Computed values

cation-first Al2AsSb/Ga3InAs4 interface with Ga3InAs4 under −1.2% strain by PBE (remark: positive if it keeps its carrier in the second material) => VBO -0.107 eV, offset between the conduction band minima 0.421 eV